Calculated properties

Formula & Space group & Case & Theory & Remark & Result \\
\hline
amorphous MoO₃ with 4.1 × 10¹⁴ OH/cm² (model of Mo native oxide) & - & reaction MoCl5 → MoCl4* + Cl* at a full inhibitor layer of 3-hexyne (bound by hexyne + H* → C6H11*; 2.7 per nm²), at a gas pressure of 10 Pa, in a 1.46 nm² simulation cell & transition-state theory on HSE06-D3(BJ)//r2SCAN+rVV10 & not checked against measurements; a product has no bond to the surface, and might desorb; a surface atom is drawn up, over an unknown barrier; an unconfirmed saddle; its electronic state is in doubt; may be too low, as electrons probably enter the slab's coarsely sampled conduction band; one patch of a glass that a learned potential made; the product can fall back, so it assumes a further step that takes 1 s; with estimated vibrations & log10 of the site-normalized net reaction rate in s⁻¹ at 250 °C, with competing channels neglected -0.9; log10 of the site-normalized net reaction rate in s⁻¹ at 400 °C, with competing channels neglected -3.9; log10 of the site-normalized net reaction rate in s⁻¹ at 550 °C, with competing channels neglected -5.8 \\
α-cristobalite SiO₂(101) slab bearing 4.9 single silanols (≡Si-OH) per square nanometer of surface & - & band of the Si-O stretch of O bonded to Hf and Si (mixed with the Hf-O stretch of O bonded to Hf and Si; one mode per cell) at the reacting site before the step O-HfCl3* + N2H4 → O-HfCl2(NHNH2)* + HCl (earlier: HfCl4 binds at O-H and loses Cl as HCl), simulation cell of 1.6 nm² & GGA-PBEsol & not checked against measurements; rough, from few k-points & integrated IR absorption intensity per cell, summed over both in-plane polarisations 250 km/mol \\
unsupported (112) nanosheet comprising 8 cationic layers of t-HfO₂ (P42/nmc) & - & top and bottom surfaces each with 2 H₂O added per 36 Å², Miller indices of the 3.6 × 3.6 × 5.2 Å cell & r2SCAN+rVV10 & not checked against measurements; it may have no barrier to the lower form; only metastable & average Bader charge on the cations of cation plane 1, counting inwards from the surface (mean of the two sides) 2.68 e; average Bader charge on the cations of cation plane 2, counting inwards from the surface (mean of the two sides) 2.65 e; average Bader charge on the cations of cation plane 3, counting inwards from the surface (mean of the two sides) 2.68 e; average Bader charge on the cations of cation plane 4, counting inwards from the surface (mean of the two sides) 2.67 e \\
reaction H₂CS(g) + e⁻ → CH₂⁺(g) + S(g) + 2e⁻ & - & - & CCSD(T)//ωB97X-D3(BJ) & not checked against measurements & thermochemical reaction threshold ΔE(0 K) 15.89 eV \\
Zr3Rh5 & Cmcm & r2SCAN structure, axes b < c < a & HSE06 hybrid DFT & - & areal ballistic conductance for transport normal to the (111) plane 0.286 ×10¹⁵ S/m² \\
short-circuited RuO₂(100)/Pca2_1-HfO₂(001)/RuO₂(100) heterostructure with each electrode terminated by its O plane & - & 8 cation planes thick, rutile RuO2 strained to fit the film, abrupt single-domain model, polarization counted from cubic fluorite & PBEsol on r2SCAN+rVV10 geometries & the same calculation in HSE06 missed its lab check; an electrode reconstructed; sensitive to spin & electron Schottky barrier height with polarization pointing away from the interface 3.55 eV; electron injection barrier at the electrode to which the polarization points 2.00 eV; hole injection barrier at the electrode from which the polarization points away 0.79 eV; hole barrier Φ_h at the interface with positive bound polarization charge 2.35 eV \\
zinc-blende boron phosphide & F4̄3m & boron-site yttrium (Y_{B}) & DD-RSH-CAM & - & ZPL of the conduction-band-to-defect transition (initial charge state +1) 1.10 eV; Franck-Condon shift d_FC for capture of an electron by a center of charge +1 0.13 eV; mean phonon energy ħω for electron capture at q = +1 52 meV; lower limit of the Huang-Rhys parameter for electron capture at q = +1 2.6; classical electron capture barrier for charge state +1 1.74 eV; PL peak position for radiative electron capture by the +1 charge state 0.97 eV \\
NH₂ on Al-terminated theta-CuAl₂(001) & - & A = 1.46 nm² & rev-vdW-DF2 & the surface itself rearranges; at best metastable in rev-vdW-DF2; may be far too high, as forms that rebuild the surface were set aside & work function for an areal density of 14.4 adsorbates per nm² 2.31 eV \\
cubic carbon & Fd3̄m & hydrogen substitutional (H_{C}), defect charge +1, H in a relaxed off-site position, scattering by free carriers excluded, 1e20 defects per cm³ & HSE06 (partly with r2SCAN force constants) + T-matrix and Boltzmann transport & the same calculation in r2SCAN missed its lab check on dopants that give free carriers; from a small supercell, whose images affect the defect strongly & ⟨τ_ph-def⁻¹⟩ at 4 THz (mass difference only) 0.032 ns⁻¹; ⟨τ_ph-def⁻¹⟩ at 6 THz (mass difference only) 0.16 ns⁻¹; ⟨τ_ph-def⁻¹⟩ at 8 THz (mass difference only) 0.49 ns⁻¹; ⟨τ_ph-def⁻¹⟩ at 12 THz (mass difference only) 2.3 ns⁻¹; ⟨τ_ph-def⁻¹⟩ at 16 THz (mass difference only) 7.8 ns⁻¹; ⟨τ_ph-def⁻¹⟩ at 24 THz (mass difference only) 37 ns⁻¹ \\
phosphosilicate glass with one P to eight Si (modelled as Si32P4O74) & - & reaction P-O + HF → P-F + H-O of one molecule with one P-O bond, at one 1.56 Å bond picked as typical, with the attacked P bonded to 4 O, and the leaving O to 1 P and 1 Si at an angle of 143° to the bond & PBE0-D3(BJ) on r2SCAN+rVV10 geometries & the same calculation in r2SCAN+rVV10 missed its lab check on reaction energies; the glass is a bond-switching model & reaction energy relative to the gas-phase molecule and the pristine glass (negative = exothermic) -0.04 eV \\
O_i in a-In-Ga-Zn-O (In:Ga:Zn = 2:1:1) & - & at a site where it rests at charge 0 as a peroxide ion, with O bonded to Zn at 2.09 Å, Zn at 2.13 Å, In at 2.36 Å, and O bonded to Ga at 1.95 Å, Zn at 2.08 Å, In at 2.36 Å & HSE06 hybrid DFT & a learned potential made the glass; not checked against measurements, and a related check on crystals missed; the RPA puts such levels lower in energy; one site in one model; includes a lasting rearrangement of the glass & E_c − ε(0/2-) 0.97 eV \\
single Au atom on freestanding 1T-ZrS₂ monolayer with one S vacancy in the top S layer & - & - & rev-vdW-DF2 on r2SCAN+rVV10 geometries & the same calculation in r2SCAN+rVV10 missed its lab check & E_b at the lowest-energy site, relative to the free atom (positive = bound) 3.93 eV; transition-state energy for penetration relative to the free atom -1.21 eV; energy of the lowest-energy site referenced to the adatom on the pristine sheet -2.39 eV; E_TS for penetration vs. adatom on the pristine sheet 0.33 eV \\
excess W atom in non-crystalline Ru₅₀Ta₅₀ & - & starting positions at the largest voids, after relaxation, mean over sites & r2SCAN meta-GGA & this method missed its lab check; a learned potential made the glass; some hops end in hardly any well; single hops understate the barrier to diffusion & lowest barrier for a single hop 1.59 eV \\
gas-phase dissociative electron attachment e⁻ + Mo(iPrCp)H2 → Mo(iPrCp)H⁻ + H & - & - & B2GP-PLYP-D3(BJ)//ωB97X-D3(BJ) & not checked against measurements; a ground state's spin is unsure & thermochemical reaction threshold ΔE(0 K) 1.97 eV \\
gaseous Ru(EtCp)(dmpd) & - & name: (2,4-dimethylpentadienyl)(ethylcyclopentadienyl)ruthenium (DER) & ωB97X-D3(BJ) & - & zero-point energy 8.311 eV \\
dissociation step *Ti(HCl)(NH₂) → *Ti(NH₂) + *HCl on the (100) facet of TiN terminated by both N and Ti & - & - & harmonic transition-state theory on optB88-vdW//rev-vdW-DF2 & the same calculation in rev-vdW-DF2 missed its lab check on barriers; freeing the products takes more than this barrier; a reactant or product has no intact minimum & log10(k_f/s⁻¹) at 200 °C 7.4; log10(k_f/s⁻¹) at 300 °C 8.4; log10(k_f/s⁻¹) at 400 °C 9.1 \\
the gas-phase reaction SiHMe(OEt)2 + H2O → SiMe(OH)(OEt)2 + H2 & - & - & transition-state theory on PBE0-D3(BJ) & not checked against measurements; the barrier from the reactants' complex may be much higher & common logarithm of the pseudo-unimolecular rate constant in s⁻¹ at 200 °C with the co-reactant at 100 Pa -11.9; common logarithm of the pseudo-unimolecular rate constant in s⁻¹ at 300 °C with the co-reactant at 100 Pa -9.5; common logarithm of the pseudo-unimolecular rate constant in s⁻¹ at 400 °C with the co-reactant at 100 Pa -7.8 \\
ScCp adsorbed on Sc/Si-terminated ScSi(010) (axes c < a < b) & - & - & RPBE//rev-vdW-DF2 & the same calculation in rev-vdW-DF2 missed its lab check; the program warned about an electronic state & formation energy E_f with respect to solid scandium and gaseous CH₄ and H₂ 5.86 eV \\
4H-silicon carbide & - & defect pair of silicon-site phosphorus and an oxygen interstitial (P_{Si}–Oᵢ), 4H polytype, charge 0, spin 1/2, on the hexagonal site of Si, about Cs symmetry, nucleus: P with 1 O at 1.59 Å and 3 C at 1.81 to 1.83 Å, part of the defect and with the most spin & r2SCAN on HSE06 geometries & this charge is never the stable one; the isotropic part lacks core polarization & A_iso(³¹P) 495 MHz; b(³¹P) (A∥ = a + 2b) 92.2 MHz \\
A-lanthana & - & lanthanum-site bismuth (Bi_{La}) & HSE06 hybrid DFT & spin-orbit coupling matters here, and is left out; r2SCAN misplaces the host's 4f levels; the host's gap may be too narrow & ε(0/3-) − E_v 4.03 eV; E_c − ε(0/3-) 1.24 eV; ε(3-/4-) − E_v 4.23 eV; E_c − ε(3-/4-) 1.04 eV \\
the reaction CH2NH2* → CHNH2* + H* on Al/Sc-terminated Al3Sc(111) & - & - & RPBE//rev-vdW-DF2 & - & transition-state energy relative to the adsorbed reactant 1.23 eV \\
gaseous WCl5 & - & name: tungsten pentachloride & ωB97M-V//ωB97X-D3(BJ) & - & W 5d component of the MO emptied upon vertical ionization 62 %; Cl 3p component of the MO emptied upon vertical ionization 35 %; RMS radius of the orbital vacated by vertical ionization 1.8 Å \\
appearance of H⁺ from gaseous WH₂Cl₄ under electron impact (co-products: WHCl₄ + 2 e⁻) & - & - & CCSD(T)//ωB97X-D3(BJ) & not checked against measurements & thermochemical reaction threshold ΔE(0 K) 15.62 eV \\
otherwise H-passivated Si(111) surface & - & reaction SiHCl3(g) → SiHCl2* + Cl* (dissociative adsorption) at two neighbouring top atoms (bare Si and bare Si), surface supercell of 1.15 nm² & r2SCAN+rVV10 & - & R(Si-Si) in the transition-state geometry, new bond 3.21 Å; d(Cl–Si) at the TS (bond formed) 2.46 Å; transition-state interatomic distance of the Si–Cl bond broken in the reaction 2.17 Å; lower bound on the imaginary vibrational wavenumber of the transition state 106 1/cm \\
the gas-phase dissociative electron attachment e⁻ + SiHEt → SiEt + H⁻ & - & - & ωB97M-V//ωB97X-D3(BJ) & not checked against measurements & thermochemical reaction threshold ΔE(0 K) 2.50 eV \\
aluminum antimonide & - & zinc interstitial (Znᵢ) & HSE06 hybrid DFT & a lower state may be missing; this method missed its lab check on levels & ZPL of the conduction-band-to-defect transition (initial charge state +1) 1.14 eV; Franck-Condon shift d_FC for capture of an electron by a center of charge +1 0.07 eV; PL peak position for radiative electron capture by the +1 charge state 1.07 eV; emission bandwidth at room temperature for electron capture by a center of charge +1 0.14 eV \\
MoCl₅ + SiH₄ → Mo(SiH₃)Cl₄ + HCl (silylation, gas phase) & - & - & ωB97M-V//ωB97X-D3(BJ) & not checked against measurements & 298 K reaction enthalpy 19.3 kJ mol⁻¹; Δ_rG(100 °C, 1 bar) 14.2 kJ mol⁻¹; Δ_rG(200 °C, 1 bar) 13.0 kJ mol⁻¹; Δ_rG(300 °C, 1 bar) 11.7 kJ mol⁻¹; Δ_rG(400 °C, 1 bar) 10.3 kJ mol⁻¹ \\
amorphous InGaZnO4 of low density (5.53 g/cm³) & - & O atom (bonded to 1 In, 2 Ga and 1 Zn; 3.40 Å from the defect) at an O vacancy (charge +2; the missing O was bonded to 2 In, 1 Ga and 1 Zn; nearest metals Ga at 2.2 Å, In at 2.3 Å, In at 2.6 Å, Zn at 3.7 Å and Zn at 3.7 Å) & r2SCAN meta-GGA & not checked against measurements; a learned potential made the glass; includes a lasting rearrangement of the glass; without the cell's charged background, about 0.2 eV higher per unit of positive charge; with the core hole its sign may differ & initial-state chemical shift of the O 1s binding energy from its mean in the defect-free film 0.44 eV; initial-state O 1s core-level shift (CLS) from the same atom's binding energy in the pristine structure 0.26 eV \\
loss of a neutral Al atom on electron ionization of gaseous Al(AsH₃) to leave AsH₃⁺ and 2 free electrons & - & - & CCSD(T)//ωB97X-D3(BJ) & not checked against measurements & thermochemical reaction threshold ΔE(0 K) 9.87 eV \\
S adatom defect in free-standing monolayer GaS & - & - & HSE06 hybrid DFT & the same atoms are lower as another defect; such sites, shapes and spins missed their lab check & total spin magnetisation (q = +2) 0.0 Bohr magnetons; total spin magnetisation (q = +1) 1 Bohr magnetons; total spin magnetisation (q = 0) 0.0 Bohr magnetons; total spin magnetisation (q = -1) 1 Bohr magnetons; total spin magnetisation (q = -2) 0.0 Bohr magnetons \\
the reaction SiH2I2* → SiHI2* + H* on Si-terminated CoSi2(111) precovered with 4.0 (Cp) per nm² & - & 1.49 nm² cell & harmonic transition-state theory on RPBE//rev-vdW-DF2 & the reactant is unbound in this method, so this means little & log10(k_f/s⁻¹) at 200 °C -4.3; log10(k_f/s⁻¹) at 300 °C -1.3; log10(k_f/s⁻¹) at 400 °C 0.9 \\
wurtzite-type Al₀.₇₅Sc₀.₂₅N doped with silicon on 2.08% of the cation sites and carbon on 2.08% of the anion sites & - & stress-free, Al₃₅Sc₁₂SiCN₄₇ SQS supercell, one configuration & r2SCAN+rVV10 & this method missed its lab check & optical dielectric constant normal to the c-axis 4.84; high-frequency relative permittivity ε_∞ along c 5.09 \\